Calculated properties

According to PBEsol+D3, Cd3Be3SSe5 (P3m1, No. 156) (-4.5% biaxial strain parallel to (0001)) has a direction-averaged hole mass mh (harmonic mean) of 0.288 m0.